* trigonal HfZr3Sb2P2 [P3m1, trigonal], neutral vacancy on the Hf sublattice (V_Hf), 32-atom cell, from the pure elements: r²SCAN formation energy E_f 3.30 eV